First-principles data

TiCr$_2$B$_4$ (space group Immm, orthorhombic) | r2SCAN | net moment 0.00 μB per atom
BaMg3GeN4 (space group P-1) | r2SCAN | net moment 0.00 μB per atom
Be$_2$ZrN$_2$ (space group P6$_3$/mmc, hexagonal) | r2SCAN | net moment 0.00 μB per atom
Sc$_2$Zr$_2$Mn$_3$Fe$_3$Ru$_2$ (space group P$\bar{6}$m2, hexagonal) | r2SCAN | net moment 0.74 μB per atom
Be$_7$H$_4$Te$_5$ (space group P1, triclinic) | r²SCAN+rVV10 | net moment 0.00 μB per atom
KTlIn$_6$Ga$_4$O$_{16}$ (space group P2/m, monoclinic) | r2SCAN | net moment 0.00 μB per atom
Hf$_3$Hg$_2$C$_2$ (space group R$\bar{3}$m, rhombohedral) | SCAN | net moment 0.00 μB per atom
Y2Ge3 (space group Immm) | r2SCAN | net moment 0.00 μB per atom
BaCuP (space group P6$_3$/mmc, hexagonal) | r2SCAN | net moment 0.00 μB per atom
Ti$_3$C (space group P$\bar{3}$m1, trigonal) | r2SCAN | net moment 0.00 μB per atom
ScHf$_4$N$_4$ (space group I4/m, tetragonal) | r2SCAN | net moment 0.00 μB per atom
Ru$_2$GaAlGe (space group I4mm, tetragonal) | r²SCAN-L | net moment 0.00 μB per atom
CuZnAl (space group F-43m) | r2SCAN | net moment 0.00 μB per atom
trirutile zinc tantalate | r²SCANh | net moment 0.00 μB per atom
Cu3Ge5P6 (space group I-43m) | r²SCAN+rVV10 | net moment 0.00 μB per atom
Sc$_5$Te$_6$ (space group C2/m, monoclinic) | r²SCAN+rVV10 | net moment 0.00 μB per atom